Relaxed structures from a DFT study of the recoil ejection of HfF from the surface of a rearranged form of amorphous HfO2 with F, then modified (O replaced by 2 F: 1.7 per nm²)

They can include metastable forms, forms that only their symmetry keeps from distorting, and reference structures, such as a clean host or a free molecule. Many lattices were held, and may come from another functional. Learned potentials proposed many of the starting structures, and made any amorphous part.

A slab (12 F, 6 H, 28 Hf and 53 O atoms), relaxed in r2SCAN with the first 49 atoms held:
99
Lattice="11.0452 0 0 -0.3012 10.8186 0 0 0 26.6" pbc="T T F"
H 3.936 6.808 2
O 4.147 7.473 2.655
H 0.503 1.544 3.021
H 2.618 3.776 3.005
O 1.034 0.885 3.479
O 1.971 3.436 3.627
H 6.892 8.544 3.691
O 1.544 9.102 3.869
O 9.528 8.735 4.066
Hf 3.057 7.979 4.209
H 4.377 10.627 4.22
O 2.018 6.307 4.3
O 4.565 9.685 4.311
O 6.901 8.257 4.61
Hf -0.088 9.996 4.558
O 10.165 4.413 4.75
Hf 2.333 1.742 4.914
O 4.261 1.958 4.916
Hf 1.026 4.792 4.981
H 6.879 6.044 4.958
O 9.872 0.572 5.287
O 6.962 5.309 5.578
O 7.571 2.533 5.751
Hf 8.725 8.243 5.782
O 1.72 0.124 5.932
Hf 5.617 9.168 6.042
O 1.548 3.061 6.13
Hf 8.717 4.309 6.109
O 3.958 7.954 6.117
Hf 5.618 2.347 6.356
O 9.403 6.454 6.39
O 10.53 9.066 6.431
O 5.564 0.263 6.567
Hf 8.797 1.012 6.78
O 7.66 9.826 6.836
O 0.983 5.385 6.872
O 5.046 4.194 6.951
O 6.887 7.56 6.973
O 9.74 2.813 7.216
Hf 6.206 5.764 7.69
O 1.466 8.172 7.661
Hf 0.733 10.249 7.7
Hf -0.152 6.857 7.828
Hf 0.517 3.438 7.92
O 7.726 4.499 7.956
O 4.279 2.079 8.061
O 6.846 1.814 8.203
Hf 3.387 7.977 8.179
O 5.192 9.052 8.168
O 10.035 0.155 8.229
O 4.176 6.123 8.343
O 1.011 1.485 8.351
Hf 5.184 0.31 8.605
O 10.325 5.046 8.606
O 2.814 10.214 8.586
O 9.343 8.133 8.701
Hf 4.106 3.965 8.821
Hf 7.311 8.696 8.764
O 2.126 3.958 9.161
O 6.747 6.873 9.451
O 6.645 10.51 9.468
Hf 7.482 3.121 9.562
O 5.852 4.412 9.641
O 0.483 9.871 9.845
O 0.337 6.964 9.933
Hf 10.784 1.034 9.985
O 8.86 1.678 10.146
O -0.047 3.128 10.197
O 2.847 8.092 10.166
O 4.49 0.269 10.529
Hf 10.219 5.163 10.57
Hf 9.876 8.568 10.659
Hf 2.353 10.285 10.704
O 7.877 8.937 10.772
O 8.359 4.419 10.89
O 1.617 1.285 11.046
O 6.575 1.963 11.003
O 3.909 3.021 10.967
F 3.143 5.4 10.999
Hf 7.89 0.177 11.122
Hf 1.841 3.349 11.082
O 9.101 6.733 11.141
Hf 7.162 6.077 11.291
O 9.601 10.557 11.386
Hf 1.773 7.031 11.459
O 0.803 5.1 11.707
F 5.117 6.519 11.841
Hf 4.929 1.605 11.994
F 0.057 7.934 12.249
F 2.145 8.993 12.273
F 6.22 4.497 12.387
F 6.508 0.168 12.671
F 3.473 0.423 12.731
Hf 4.292 4.933 12.887
F 2.557 3.797 13.026
F 7.334 6.885 13.016
F 2.832 6.469 13.14
F 4.811 2.92 13.546
F 4.686 5.405 14.643
